Computed values

crystal, space group, system, theory, remark, result
Ni2Ca2O5, P4/mmm, -, HSE, doubtful, computed smallest direct gap 0.962 eV
In2Cu2S3Te, C2, -, HSE, -, computed smallest direct gap 1.177 eV
In4Hf2GeO12, P1, -, SCAN, -, computed smallest direct gap 2.852 eV
GaIn7Se4S4, P3m1, -, PBEsol+D3(BJ), -, computed smallest direct gap 0.527 eV
Sc8Te3Se9, C2, ε_biax = +3% in the (010) plane, r²SCAN, -, computed smallest direct gap 0.798 eV
SnGe4S3Te2, R3m, -, HSE, -, computed smallest direct gap 0.895 eV
Al2NP, Pmma, -, MN12-SX, -, computed smallest direct gap 1.378 eV
Cd2BeSe2Te, P3m1, in the BeZn2Se2Te lattice, r²SCAN, -, computed smallest direct gap 1.928 eV
CdMgTe2, Amm2, "ε = +3% along [010], all other strain components zero", WC, -, computed smallest direct gap 1.166 eV
TaLu2LaO7, Cmcm, -, r2SCAN0, -, computed smallest direct gap 6.426 eV; median energy of the optical transitions 11.85 eV
TiZnCu2S2Se2, Fmm2, -, HSE, -, computed smallest direct gap 1.616 eV; hole mass (harmonic mean over directions) 0.839 m_e
CIF3, Cmc21, -, RS-DDH, -, computed smallest direct gap 6.750 eV